DFT results

When YB3O6 (Ibam) (+2.4% biaxial strain in the (100) plane) is calculated with PET-OMat-S (machine-learned potential), the strain energy per atom is 12.41 meV per atom and the mean in-plane stress (negative in compression) is 7.825 GPa.

When monoclinic HfWTi2O8 (Pm, No. 6) ((001) in-plane biaxial strain of +1%) is calculated with vdW-DF-C09 (remark: doubtful), the density of states N(E) averaged over approximately EF ± 0.4 eV is 0.421 states/eV per atom.

We ran MACE-MPA-0 (machine-learned potential) on SiO2 (I41/amd) and found that its energy relative to the P6222 phase is 253.3 meV per atom.

We ran PBEsol on trigonal In2GaAsSb2 (P3m1, No. 156) (uniaxial strain ∥ [1-100]: +2%) and found that its strain energy per atom is 2.142 meV per atom and its stress along the uniaxial loading direction (positive for tension) is 1.228 GPa.

When Ti2InN (P63/mmc) (at 12 GPa) is calculated with PBEsol, the volumetric change is -6.562 %.

We ran PBEsol on orthorhombic BC2N (P222_1, No. 17) (uniaxial strain ∥ [001]: +1%) and found that its V/N is 5.9 Å^3/atom.

When γ-CuBr is calculated with MACE-MPA-0 (machine-learned potential), the arithmetic mean of the Voigt and Reuss shear moduli is 11.91 GPa, the Young's modulus E in the Hill approximation is 32.39 GPa, the single-crystal elastic constant C11 is 48.59 GPa, the single-crystal elastic constant C12 is 33.60 GPa, the single-crystal elastic constant C44 is 16.23 GPa and the ν (Hill average) is 0.360. Experiment gives it a C11 of 43.5 GPa, a C12 of 34.9 GPa and a C44 of 14.7 GPa.

We ran PBEsol on monoclinic TaW7 (P2/m, No. 10) (uniaxial strain ∥ [001]: -1.5%) and found that its longest Ta–neighbour distance in the first coordination sphere is 2.761 angstrom and its strain averaged over the two transverse directions is 0.443 %.